Calculated properties

optB86b-vdW predicts that TaNi2P2 (P-3m1) has a DOS within ~0.2 eV of EF of 0.550 states/eV per atom.
r2SCAN gives the SrZnOTe(100) surface (Cmc2_1) (film 10.6 angstroms in thickness) a calculated minimum direct energy gap of 2.597 eV.
TPSS predicts that a neutral vacant Hf site (site 1 of 3) in Hf3NbMo2N6 (R3) (48-atom supercell) has a DOS within ~0.4 eV of EF of 0.365 states/eV per atom.
HSE06 gives Mg at the Cu position in KCuH2 (I-42d) (substituted fraction x = 1/8) (remark: doubtful) a M_tot per cell of 1 μ_B.
r2SCAN predicts that Al at the Pt position (next to 8 Cu and 4 Pt) in Pt5PdCu6 (P2/m) (substituted fraction x = 1/10) (remark: doubtful: it includes the strain energy of another functional's geometry) has a ΔE_sub of -1.89 eV.
r2SCAN predicts that Au at the Pd position (site 2 of 2) in Pd2NiAg3Sn2 (Pm) (substituted fraction x = 1/8) has a DOS within ~0.4 eV of EF of 0.451 states/eV per atom.
PET-OMat-S (machine-learned potential) gives a neutral vacant Co site in LuCo3B2 (P6/mmm) (36-atom simulation cell, with respect to the elemental phases) an energy of formation of 2.40 eV.
LDA gives the BaMoO4(100) surface (P2_1/m) (film 13.8 angstroms in thickness) (remark: doubtful: it includes the strain energy of another functional's geometry) a surface formation energy of 0.45 J/m2.
PBEsol predicts that Mg3RuPd2Sn3 (P-62m) has a calculated bandgap of 0.00 eV.
SevenNet-l3i5 (machine-learned potential) gives a neutral vacant Ca site (8-fold site) in Ca5Ga2Al (Fmmm) (32-atom simulation cell, with respect to the elemental phases) an energy of formation of 1.63 eV.
r²SCAN+D3(BJ) gives a neutral Mo vacancy (next to 4 S and 2 Se) in WMo3S3Se5 (Cm) (24-atom cell) an average outward movement of the atoms coordinating the defect site of 0.026 Å and a largest displacement of a host atom of 0.413 Å.
PET-OMat-S (machine-learned potential) predicts that Co at the Rh position in RhCu2 (P-3m1) (substituted fraction x = 1/9) has a ΔE_sub of 0.13 eV.
optPBE-vdW gives Bi at the Te position in Cu2CdGeSe3Te (Cm) (substituted fraction x = 1/4) (remark: doubtful: the moment doesn't fit the electron count, so bands are partly filled on this k-mesh) a M_tot per cell of 0.501 μ_B and a highest spin magnetic moment among all atomic sites of 0.097 μ_B.
HSE06 predicts that Se at the Te position in Zn4S3Te (Amm2) (substituted fraction x = 1/4) (remark: doubtful: it includes the strain energy of another functional's geometry) has a ΔE_sub of -0.93 eV.
r²SCAN+D3(BJ) gives Bi substituting for As (site 1 of 2) in MgHfAs2 (R3m) (1 in 32) a ΔE_sub of 1.87 eV.
PET-MAD-S 1.6 (machine-learned potential) gives ScRuIn (P-62m) a polycrystalline shear modulus in the Voigt-Reuss-Hill approximation of 20.55 GPa, a Hill-averaged Young's modulus of 58.20 GPa, an elastic stiffness constant C11 of 146.6 GPa, an elastic stiffness constant C12 of 132.5 GPa, an elastic stiffness constant C13 of 88.82 GPa and an elastic stiffness constant C33 of 137.9 GPa.
r²SCAN+rVV10 predicts that S at the Te position (site 2 of 4) in WMo2Se2Te4 (P3m1) (substituted fraction x = 1/28) has a calculated widest gap in the density of states around EF of 0.689 eV and a calculated HOMO-LUMO gap of 0.689 eV.
optB88-vdW predicts that a sheet of Sn4PtS8Se2 (Cm) (2-layer stack) has an energy of cleavage of 0.38 J/m2.
r²SCAN+SOC gives YPtCuGa2 (P4/nmm) a DOS within ~0.4 eV of EF of 0.480 states/eV per atom.
MACE-MPA-0 (machine-learned potential) gives CaNi2Cu4 (I4/mmm) a polycrystalline shear modulus in the Voigt-Reuss-Hill approximation of 43.32 GPa, a Hill-averaged Young's modulus of 114.1 GPa, an elastic stiffness constant C11 of 142.6 GPa, an elastic stiffness constant C12 of 98.95 GPa, an elastic stiffness constant C13 of 62.28 GPa and an elastic stiffness constant C33 of 202.9 GPa.
r2SCAN predicts that the TaIr(001) surface (Pmma) (film 14.4 angstroms in thickness) has a surface formation energy of 2.59 J/m2.
PBEsol predicts that GaSi3C3N (Pm) has a ΔEf of -0.37 eV atom⁻¹.
PBEsol+DMFT predicts that Ir at the Pt position in L12 MnPt3 (Pm-3m) (8.33% Ir doping) has a maximum PM-phase persistent d-shell moment of 3.817 μ_B and a largest instantaneous d-shell magnetic moment of 3.945 μ_B.
r²SCAN+D3(BJ) predicts that HfNb2Te6 (C2/m) has a DOS within ~0.2 eV of EF of 0.505 states/eV per atom.
PBEsol gives a neutral Hf vacancy in HfRh4Zn2Ga (P4/mmm) (32-atom cell) a DOS within ~0.4 eV of EF of 0.405 states/eV per atom.
r²SCAN+rVV10 predicts that the MgHf2Ir3(110) surface (P4/mmm) (film 8.9 angstroms in thickness) (remark: doubtful) has a DOS within ~0.2 eV of EF of 0.463 states/eV per atom.
PBEsol predicts that neutral O in an interstitial position in Si7CGe6 (R3) (28-atom supercell) (remark: doubtful) has a calculated widest gap in the density of states around EF of 0.520 eV.
optB88-vdW predicts that a (0001) film of BaMo3Te3 (roughly 11 angstroms thick) has a work function Φ of 3.51 eV.
PET-OMAD-S (machine-learned potential) gives SrScCuTe3 (P2_1/m) a ΔEf of -1.12 eV atom⁻¹.
HSE06 gives Y5PtSe4 (I4/mmm) (remark: doubtful: it includes the strain energy of another functional's geometry) a ΔEf of -1.86 eV atom⁻¹.
HSE06 gives Ti at the In position (11-fold site) in Pd2In3 (P-3m1) (5.56% Ti doping) a DOS within ~0.4 eV of EF of 0.272 states/eV per atom.
TASK predicts that a sheet of Th2S2SeH2 (R-3m) (2-layer stack) has an ionization potential (IP) of 7.62 eV.